## Al(CH3CH(CH2)CH3)2Cp adsorbed on the Al/Ir-terminated IrAl(110) surface
detailed balance with unit sticking on r2SCAN+rVV10//rev-vdW-DF2 results
remark: the same calculation in rev-vdW-DF2 missed its lab check on binding energies
log10 k_des(200 °C) in s⁻¹: -19.9
log10 k_des(300 °C) in s⁻¹: -12.7
log10 k_des(400 °C) in s⁻¹: -7.6

## RuCp2 adsorbed on Ru(0001)
detailed balance with unit sticking on optB88-vdW//rev-vdW-DF2 results
remark: the same calculation in rev-vdW-DF2 missed its lab check on binding energies
log10 k_des(200 °C) in s⁻¹: 4.7
log10 k_des(300 °C) in s⁻¹: 6.6
log10 k_des(400 °C) in s⁻¹: 7.9

## Si-terminated PtSi(011) slab (axes b < a < c) carrying adsorbed SiI₂
detailed balance with unit sticking on RPBE//rev-vdW-DF2 results
remark: the same calculation in rev-vdW-DF2 missed its lab check on binding energies
log10 k_des(200 °C) in s⁻¹: 3.8
log10 k_des(300 °C) in s⁻¹: 6.1
log10 k_des(400 °C) in s⁻¹: 7.7

## AlHF₂ adsorbate on the Al/Rh-terminated RhAl(110) facet
detailed balance with unit sticking on RPBE//rev-vdW-DF2 results
remark: the same calculation in rev-vdW-DF2 missed its lab check on binding energies
log10 k_des(200 °C) in s⁻¹: -4.1
log10 k_des(300 °C) in s⁻¹: -0.4
log10 k_des(400 °C) in s⁻¹: 2.1